enargite-type Cu3PS4, Al(P) defect, 1 in 4 by DFT-PBEsol -> energy of substitution -1.39 eV
Ti3Co4Cu (R-3m), Fe(Co) defect (next to 6 Co, 3 Cu and 5 Ti), 1 in 16 by r2SCAN+rVV10 (remark: doubtful: the cells may be in different spin or electronic states, so their differences needn't come from the stated change) -> energy of substitution 0.39 eV
Y4SiSeS2 (P2/m), Hf(Y) defect (next to 3 S, 1 Se and 2 Si), 1 in 16 by DFT-PBEsol -> energy of substitution 1.43 eV
CoNiCuAl3 (P4mm), Au(Ni) defect, 1 in 4 by r2SCAN+rVV10 (remark: doubtful: it includes the strain energy of another functional's geometry) -> energy of substitution 1.08 eV
Sn2Ge9Si (P3m1), Ga(Ge) defect (site 7 of 9), 1 in 36 by r2SCAN+rVV10 (remark: doubtful) -> energy of substitution -0.09 eV
AuSiAs (P1), P substituting for Si (site 2 of 2), 1 in 12 by vdW-DF-C09 (remark: doubtful: it includes the strain energy of another functional's geometry) -> energy of substitution 0.22 eV
NbIr (P4/mmm), Sc substituting for Ir, 1 in 16 by mBEEF (remark: doubtful: it includes the strain energy of another functional's geometry) -> energy of substitution 1.41 eV
SrNiGe3 (I4mm), Co(Ni) defect, 1 in 5 by r2SCAN+rVV10 -> energy of substitution 0.51 eV